DFT results

| Formula | Case | Method | Remark | Magnitude of the dipole moment [D] |
|---|---|---|---|---|
| gaseous Al(GeH2Cl)(CH3)2 | - | ωB97X-D3(BJ) | - | 1.41 |
| gaseous CuH(CH3O)(hfac) | hfac: hexafluoroacetylacetonate | ωB97X-D3(BJ) | a species has a lower, rearranged form | 1.86 |
| gaseous Ru(SiHCl2)F4 | - | ωB97X-D3(BJ) | a species has a lower, rearranged form | 2.52 |
| gaseous Ir(SiH2Cl)(C2H4)(acac)Cl | acac: acetylacetonate | ωB97X-D3(BJ) | - | 5.23 |
| gaseous Ge(CH3)4 | - | ωB97X-D3(BJ) | - | 0.00 |
| gaseous GeCl3F | - | ωB97X-D3(BJ) | - | 0.91 |
| gaseous IrH2(CH2CHCH2)(CO)3 | - | ωB97X-D3(BJ) | - | 1.55 |
| gaseous HfCl2I2 | - | ωB97X-D3(BJ) | - | 0.50 |